Compound & Symmetry & System & Method & Electron affinity [eV] \\
\hline
LuScO3 & Pnma & (100) surface, 11.3 Å film & DFT (r2SCAN) & 2.40 \\